Simulation summary

formula  case  functional  remark  thermochemical reaction threshold ΔE(0 K) [eV]
the gas-phase ion-pair formation e⁻ + GaMe(dmae) → GaMe⁺ + dmae⁻ + e⁻  dmae: 2-dimethylaminoethoxo  PBE0-D3(BJ)//ωB97X-D3(BJ)  not checked against measurements  8.85
dissociative electron attachment to gas-phase CF₃OCF=CF₂ forming CF₂OCFCF₂⁻ + F  parent molecule: perfluoro(methyl vinyl ether)  ωB97M-V//ωB97X-D3(BJ)  not checked against measurements  3.25
the gas-phase dissociative electron attachment e⁻ + GeMeBr2 → GeMeBr + Br⁻  -  CCSD(T)//ωB97X-D3(BJ)  not checked against measurements  -1.27
gas-phase DI process e⁻ + WF₅(NH₂) → 2e⁻ + WF₅⁺ + NH₂  -  r²SCAN-D4//ωB97X-D3(BJ)  not checked against measurements  12.24
gas-phase ion-pair formation e⁻ + GeH2(thf) → GeH(thf)⁺ + H⁻ + e⁻  thf: tetrahydrofuran  CCSD(T)//ωB97X-D3(BJ)  not checked against measurements  8.13
the gas-phase dissociative electron attachment e⁻ + AuCl(C2H4) → Au(C2H4) + Cl⁻  -  r²SCAN-D4//ωB97X-D3(BJ)  not checked against measurements  1.01
gas-phase dissociative ionization e⁻ + MnMe(CO)4 → MnMe(CO)3⁺ + CO + 2 e⁻  -  ωB97M-V//ωB97X-D3(BJ)  not checked against measurements; far from the other functionals; a ground state's spin is unsure  7.62
gas-phase dissociative electron attachment e⁻ + MoOCl(OMe) → MoOCl + OCH3⁻  -  r²SCAN-D4//ωB97X-D3(BJ)  not checked against measurements  2.61
gas-phase dissociative ionization e⁻ + NiCp(allyl) → NiCp + allyl⁺ + 2 e⁻  -  ωB97M-V//ωB97X-D3(BJ)  not checked against measurements  10.82
electron-impact fragmentation of MoHF gas into the cation MoF⁺ and the atomic anion H⁻  -  CCSD(T)//ωB97X-D3(BJ)  not checked against measurements  9.85
the gas-phase dissociative electron attachment e⁻ + SiFBrI → SiFI + Br⁻  -  PBE0-D3(BJ)//ωB97X-D3(BJ)  not checked against measurements  -0.92
gas-phase dissociative electron attachment e⁻ + GaMe(NMe2)2 → Ga(NMe2)2 + CH3⁻  -  PBE0-D3(BJ)//ωB97X-D3(BJ)  not checked against measurements  3.25